At the DFT (PBEsol) level, the band of the rock of SiH2 bonded to two Ge (2 modes per cell) at the reacting site before the step H* + H* → H2(g) (with both atoms from the first of two neighbouring top atoms that aren't dimerised (SiH-H and SiH-H); each site atom also has an outer H) on H-covered Ge(001)-2×1, with its top layer of Si (2.6 nm² supercell) (remark: not checked against measurements) shows an infrared intensity (per cell, field normal to the surface) of 0.1 km/mol.
At the r2SCAN+rVV10 level, the band of the umbrella of GeH3 bonded to Ge (2 modes per cell) at the reacting site after the step Ge2H6(g) → GeH3* + GeH3* (at the two atoms of one dimer (bare Ge and bare Ge)) on otherwise H-terminated Si(001)-2×1 (2.4 nm² supercell) (remark: not checked against measurements; this method's intensities are noisy on Si and Ge, and weak ones by twofold or more; the product may have lower forms) shows an infrared intensity (per cell, field normal to the surface) of 170 km/mol.
At the DFT (PBEsol) level, the band of the antisymmetric Ru-C stretch of CH bonded to two C and Ru (one mode per cell) at the reacting site after the step O-H* + RuCp2 → O-Ru(C5H5)* + CpH on (101) surface of α-cristobalite SiO$_{2}$ with 4.9 Q³ silanols/nm² (1.6 nm² supercell) (remark: not checked against measurements; the product may have lower forms) shows an infrared intensity (per cell, field normal to the surface) of 1.2 km/mol.
According to r2SCAN+rVV10, the band of the symmetric C-H stretch of CH2 bonded to C and Si (one mode per cell) at the reacting site after the step N-H* + Si(nPr)Cl3 → N-Si(nPr)Cl2* + HCl on β-Si$_{3}$N$_{4}$(0001) (NH$_{2}$: 6.0 nm⁻², NH: 6.0 nm⁻²) (1.5 nm² supercell) (remark: not checked against measurements; the product may have lower forms) has an infrared intensity (per cell, field normal to the surface) of 0.1 km/mol.
At the DFT (PBEsol) level, the band of the Al-O stretch of OH bonded to two Al (3 modes per cell) at the reacting site after the step O-H* + Hf(MeCp)2Me(OMe) → O-Hf(MeCp)2(OMe)* + CH4 on (0001)-oriented α-Al$_{2}$O$_{3}$ with a hydroxylated surface (15.3 bridging OH sites/nm²) (1.4 nm² supercell) (remark: not checked against measurements; the product may have lower forms) shows an infrared intensity (per cell, field normal to the surface) of 88 km/mol.
According to rev-vdW-DF2, the band of the S-H stretch of SH2 bonded to Zn (the 5th highest in wavenumber of 6 such; one mode per cell) on ZnS(110) (B3 structure) with a partially dissociated H$_{2}$S layer (1:1 with surface Zn, one-third present as SH + H) (1.2 nm² supercell) (remark: not checked against measurements) has an infrared intensity (per cell, field normal to the surface) of 35 km/mol.
According to DFT (PBEsol), the band of the skeletal bend at Hf bonded to six O (mixed with the skeletal bend at Mo bonded to five C and O; skeletal bend at Hf bonded to seven O; one mode per cell) at the reacting site after the step Mo(CO)6 → Mo(CO)5* + CO on hydroxylated monoclinic HfO2(-111), with 2.3 terminal OH and 2.3 bridging OH per nm² (1.3 nm² cell) (remark: not checked against measurements; the product may have lower forms; less sure, as it couples to atoms that were held; rough, from few k-points) has an infrared intensity (per cell, summed over both in-plane directions) of 66 km/mol.
At the DFT (PBEsol) level, the band of the bend of OH bonded to two Ga (the 2nd highest in wavenumber of 6 such; 4 modes per cell) on hydroxylated β-Ga2O3(010), with 5.8 terminal OH and 5.8 bridging OH per nm² (1.4 nm² cell) (remark: not checked against measurements; rough, from few k-points) shows an infrared intensity (per cell, summed over both in-plane directions) of 930 km/mol.
At the rev-vdW-DF2 level, the band of the Si-Si stretch of SiH3 bonded to Si (mixed with the motion of the slab's own bonds; 2 modes per cell) at the reacting site after the step Si2H6(g) → SiH3* + SiH3* (at the two atoms of one dimer (bare Si and bare Si)) on otherwise H-covered Si0.5Ge0.5(001)-2×1 (2.5 nm² cell) (remark: not checked against measurements; the product may have lower forms) shows an infrared intensity (per cell, field normal to the surface) of 0.0 km/mol.